Simulation summary

formula	symmetry	case	functional	remark	anisotropic component (A∥ − A_iso)/2 of the ⁹¹Zr hyperfine tensor [MHz]
monoclinic ZrO2	P21/c	N on O's site next to interstitial H, charge -1, spin 1/2, on the O site with 3 Zr at a mean 2.09 Å, about C1 symmetry, nucleus: Zr with 7 O at 2.09 to 2.27 Å, 3.3 Å from the atom with the most spin	DFT-HSE06	hardly checked against measurements for such a metal; this charge is never the stable one; the orbital term is left out, and may be large; the isotropic part lacks core polarization	-6.60